{"compound": "orthorhombic Cu2Lu", "space_group": "Imma", "method": "r2SCAN + Boltzmann transport", "remark": "this method missed its lab check", "a-axis phonon-limited resistivity at 295 K [μΩ cm]": 12.9, "electrical resistivity due to phonon scattering at 295 K, current along b [μΩ cm]": 21.1, "ρc(295 K), phonon-limited [μΩ cm]": 26.2, "direction-averaged phonon-limited resistivity at 295 K [μΩ cm]": 18.4}